DFT results

Al2CdTe2Se2 in C2 was studied in PBEsol, where its volume equals 29 Å³ per atom.